Calculations on tetragonal Cs2GeBr2Cl4 (I4/mmm, tetragonal) with r2SCAN+rVV10 yield a ΔE(VB1–VB2) of 0.00 eV.

With r²SCAN, we obtain for orthorhombic Li5SbS4Cl2 (Amm2, orthorhombic) a ΔE(VB1–VB2) of 0.29 eV.

Calculations on monoclinic Ra2BiTaO6 (C2/m, monoclinic) with r²SCAN yield a ΔE(VB1–VB2) of 1.49 eV.

With r²SCAN, we obtain for trigonal In2SiF6 (P-3m1, trigonal) a ΔE(VB1–VB2) of 0.16 eV.

Calculations on orthorhombic C4H7AgN2O3 (C222_1, orthorhombic) with r2SCAN+rVV10 yield a ΔE(VB1–VB2) of 0.00 eV.

With r²SCAN, we obtain for trigonal AgWAsO6 (P-31c, trigonal) a ΔE(VB1–VB2) of 0.11 eV.

Calculations on monoclinic C21H17NO (P2_1, monoclinic) with r2SCAN+rVV10 yield a ΔE(VB1–VB2) of 0.12 eV.

With r²SCAN, we obtain for orthorhombic SrYAgS3 (Pnma, orthorhombic) a ΔE(VB1–VB2) of 0.00 eV.